Compound; Symmetry; Functional; Enthalpy of formation [eV per atom]
AlCu2Ag; P4/mmm, tetragonal; r2SCAN; -0.1